rev-vdW-DF2 run on AlV5 (space group Cmmm, no. 65) (remark: doubtful: it includes the strain energy of another functional's geometry) finished: E_form = -0.1 eV per atom